First-principles data

When chalcopyrite ZnSiP2 [I-42d] is calculated with HLE17 (remark: doubtful), the mean electron effective mass is 0.39 m_e. In the lab, it shows an electron mass of 0.11 m_e. We ran PBEsol on CuAuCs2TeSe [C2/m] (2/2 superlattice) and found that its mean electron effective mass is 0.31 m_e.